Calculated properties

[r²SCAN+rVV10] a-SiO2 slab with 4.1 surface OH per nm², reaction O-H* + MoF6 → O-MoF5* + HF at a full inhibitor layer of trimethoxy(propyl)silane (bound by Si(nPr)(OMe)3 + H* → SiC5H13O2* + CH4O; 2.8 per nm²), less one molecule per cell,, 1.45 nm² cell (remark: one patch of a glass that a learned potential made; the slab has a lower form): atoms-in-molecules (AIM) charge of the reacting Mo atom at the transition state = 3.18 e, atoms-in-molecules (AIM) charge of the reacting F atom at the transition state = -0.70 e
[r²SCAN+rVV10] bare Mo(110), reaction Ru(EtCp)2 → C14H17Ru* + H* (by C-H scission; Ru(EtCp)2 = bis(ethylcyclopentadienyl)ruthenium) at a full inhibitor layer of trimethoxy(propyl)silane (bound by Si(nPr)(OMe)3 → SiC5H13O2* + CH2O* + ½ H2; 2.0 per nm²), less one molecule per cell,, 1.54 nm² cell: atoms-in-molecules (AIM) charge of the reacting Mo atom at the transition state = 0.08 e, atoms-in-molecules (AIM) charge of the reacting C atom at the transition state = -0.37 e, atoms-in-molecules (AIM) charge of the reacting H atom at the transition state = -0.15 e
[r²SCAN+rVV10] clean W(110), reaction MoCl5 → MoCl4* + Cl* at a full inhibitor layer of 2,2,6,6-tetramethyl-3,5-heptanedione (enol) (bound by Hthd → C11H19O2* + ½ H2; 1.3 per nm²), less one molecule per cell,, 1.48 nm² cell (remark: an unconfirmed saddle): atoms-in-molecules (AIM) charge of the reacting Mo atom at the transition state = 1.03 e, atoms-in-molecules (AIM) charge of the reacting Cl atom at the transition state = -0.62 e
[r²SCAN+rVV10] clean α-MoO3(010) surface, ligand transfer O* + SF4 → O-SF3* + F*, which hands F to a top Mo atom (originally bonded to 6 O), 1.29 nm² cell (remark: the slab may be too thin): atomic charge of the reacting Mo atom at the transition state from Bader analysis = 2.84 e, atomic charge of the reacting O atom at the transition state from Bader analysis = -0.83 e, atomic charge of the reacting S atom at the transition state from Bader analysis = 2.69 e, atomic charge of the reacting F atom at the transition state from Bader analysis = -0.67 e
[r²SCAN+rVV10] clean Cu(100), reaction MoF6 → MoF5* + F*, 1.01 nm² cell: atoms-in-molecules (AIM) charge of the reacting Mo atom at the transition state = 2.35 e, atoms-in-molecules (AIM) charge of the reacting F atom at the transition state = -0.71 e
[r²SCAN+rVV10] amorphous Al2O3 with 7.2 OH per nm², carrying the product of MoCl5 → MoCl4* + Cl* (with one of the surface's O pulled off it and onto the Mo in the product's settled form, so that the unit has no bond to the surface), reaction MoOCl4* + H2 → MoHOCl3* + HCl, 1.11 nm² cell (remark: one patch of a glass that a learned potential made; the precursor's own reaction is doubtful; the slab has a lower form): atoms-in-molecules (AIM) charge of the reacting Mo atom at the transition state = 2.16 e, atoms-in-molecules (AIM) charge of the reacting Cl atom at the transition state = -0.65 e
[r²SCAN+rVV10] OH/4H-SiC(0001) (one OH on every first-layer Si), reaction O-H* + MoO2Cl2 → O-MoO2Cl* + HCl, 0.98 nm² cell (remark: on the hexagonally stacked one of this polytype's two terraces): atoms-in-molecules (AIM) charge of the reacting Mo atom at the transition state = 2.62 e, atoms-in-molecules (AIM) charge of the reacting Cl atom at the transition state = -0.60 e
[r²SCAN+rVV10] clean Pt(111), reaction MoCp2H2 → MoH2(C5H5)* + C5H5* (MoCp2H2 = bis(cyclopentadienyl)dihydridomolybdenum), 1.07 nm² cell (remark: its electronic state is in doubt): atoms-in-molecules (AIM) charge of the reacting Mo atom at the transition state = 1.36 e